{"compound": "Mo", "space_group": "#229", "system": "defect pair of chlorine and off-center fluorine, each replacing one molybdenum atom,, separated by 3.09 Å, their lattice sites by 4.46 Å, 3 host atoms adjacent to both, 5 Mo around F, 108-site supercell", "method": "r²SCAN", "change in the relaxation volume on pairing [Å³]": 1.6, "largest displacement of a host atom [Å]": 0.16, "Bader charge of Cl [e]": -0.79, "shortest Cl-Mo distance [Å]": 2.47, "displacement of Cl off the lattice site [Å]": 0.62, "Bader charge of F [e]": -0.80}